First-principles data

SiO₂(101) (α-cristobalite) with a surface hydroxyl density of 4.9 nm⁻² in the form of single silanols, etch step (*O)3Si(OH) + HF(g) → (*O)3SiF + H2O(g) (HF replacing OH), A = 1.63 nm² per surface cell | r2SCAN+rVV10 | Si-F separation at the saddle point (bond formed in the reaction) 1.99 angstrom | O-H separation at the saddle point (bond formed in the reaction) 1.13 angstrom | r(F-H) at the TS, bond broken 1.23 angstrom | r(Si-O) at the TS, bond broken 1.73 angstrom | lower bound on the imaginary frequency of the transition state 746 cm^-1
Si(100)-(2×1), with one F on each dimer atom, etch step (*O)2(*SiF)SiF + HF(g) → (*O)2SiF2 + *SiHF (HF breaking the Si-Si dimer bond; O inserted in two of its back bonds), 1.18 nm² cell | r2SCAN+rVV10 | Si-F distance at the transition state (a bond that the reaction forms) 1.99 Å | Si-H distance at the transition state (a bond that the reaction forms) 1.83 Å | scissile F–H bond length in the transition structure 1.16 angstrom | TS bond distance of the Si–Si bond cleaved in the reaction 2.80 angstrom | lower bound on the imaginary frequency of the transition state 910 cm^-1
β-Si₃N₄(0001) with surface densities of 6.0 NH₂/nm² and 6.0 NH/nm², etch step (*N)2(*NH)SiF + HF(g) + HF(g) → (*N)(*NH)SiF2 + *NH + HF(g) (HF breaking the Si-N back bond (to *N), with a second HF as the proton's relay), A = 1.50 nm² per surface cell | r2SCAN+rVV10 (remark: the saddle covers only part of the step) | Si-F separation at the saddle point (bond formed in the reaction) 1.65 angstrom | F-H separation at the saddle point (bond formed in the reaction) 0.94 angstrom | N-H separation at the saddle point (bond formed in the reaction) 1.02 angstrom | F–H distance at the saddle point, shorter of two bonds broken by the reaction 2.57 angstrom | F–H distance at the saddle point, longer of two bonds broken by the reaction 3.73 angstrom | r(Si-N) at the TS, bond broken 2.34 angstrom